## monoclinic ZrO2 [P21/c], N on O's site, charge +2, spin 1/2, on the O site with 3 Zr at a mean 2.09 Å, about C1 symmetry, nucleus: Zr with 7 O at 2.03 to 2.29 Å, 3.12 Å from the atom with the most spin
DFT-HSE06 results
remark: the isotropic part is numerically unsure by about 3 MHz; the isotropic part lacks core polarization
isotropic hyperfine parameter a for zirconium-91: -17.9 MHz